Calculated properties

With r2SCAN+rVV10, we obtain for a free-standing (110) film of 8 cation layers cut from tetragonal (P42/nmc) HfO2 (indexed on a 3.6 × 3.6 × 5.2 Å cell, bare) (remark: not checked against measurements; it may have no barrier to the lower form; only metastable) a surface stress along the cell's 5.04 Å edge (positive if tensile) of 3.33 N/m, a surface stress perpendicular to the cell's 5.04 Å edge (positive if tensile) of 6.49 N/m and a magnitude of the shear surface stress along the cell's 5.04 Å edge of 0.04 N/m.